Mg2Ga4Al (I4/mmm) | DFT (r2SCAN) | bulk modulus B: 64 GPa
Sr4CrNb3O12 (Im-3m) | r2SCAN+U | shear modulus μ: 96.1 GPa | elastic modulus (E): 245 GPa | Poisson's ratio: 0.28 | ρ_calc: 5.68 g/cm3 | hydrostatic bulk modulus: 183 GPa | universal anisotropy index A^U: 0.14
Rb2La2IrO7 (R-3c) | DFT (r2SCAN) | total magnetic moment per atom: 0.00 μB per atom
Ba2CuO2Br (R-3m) | r2SCAN+rVV10 | calculated Eg^dir: 2.49 eV
Sr2Cu2ZrS5 (C2/m) | r2SCAN shifted to the HSE06 gap | n(0): 2.72 | clamped-ion dielectric permittivity ε(∞): 7.39 | index of refraction n for 589 nm light: 2.93 | long-wavelength Δn: 0.311 | birefringence Δn at 589 nm: 0.566 | energy at which direct absorption first reaches 1 per micrometre: 1.17 eV
Sc4Au3Al (R-3m) | DFT (r2SCAN) | maximum ρλ over the transport axes: 26.2 ×10⁻¹⁶ Ω m²
Sc8As3Te4S (R-3m) | DFT (r2SCAN) (remark: metallic, and in good metals electrons carry most of the heat) | K/μ: 1.52 | longitudinal wave speed cL: 5.35 km s⁻¹ | transverse sound velocity: 3.17 km s⁻¹ | mean sound speed: 3.51 km s⁻¹ | Debye temperature: 370 K | lower limit of lattice thermal conductivity: 0.82 W/m-K
VNi4Pt (P21/m) | DFT (r2SCAN) | local magnetic moment on V: -0.11 μB | local magnetic moment on Pt: 0.09 μB
SrBO2(OH) (P21/c) | DFT (r2SCAN) | volume: 11.9 A^3/atom
CaIr4Ga6 (I-42m) | DFT (r2SCAN) | Re εr at 633 nm wavelength: -1.6 | imaginary part of the dielectric function at 633 nm: 15
LiMnP (P4/nmm) | DFT (r2SCAN) | energy above hull (E_hull): 8 meV/atom | atomisation energy per atom: 3.49 eV/atom | ρ_calc: 3.26 g/cm3 [expt.: density = 3.05 g/cm³ (LiMnP type, measured density)]
GdCo4B4 (P42/nmc) | DFT (r2SCAN) | size of the Co NMR quadrupolar coupling CQ: 24.4 MHz | maximum cobalt nuclear quadrupole resonance (NQR) frequency: 5.20 MHz | Vzz at the B nucleus: -0.48 ×10²¹ V/m² | asymmetry parameter of the electric field gradient at B: 0.36 | size of the B NMR quadrupolar coupling CQ: 0.468 MHz | maximum boron nuclear quadrupole resonance (NQR) frequency: 0.239 MHz